Computed values

* Ru2B3(10-10) (P63/mmc): r²SCAN work function 5.0 eV
* Bi2NiO6(110) (P42/mnm): r²SCAN work function 6.5 eV
* InSn2As(011) (Pmmn): r²SCAN+rVV10 work function 4.3 eV
* W3Si4 (I4/mmm), (103) surface: r²SCAN work function 5.0 eV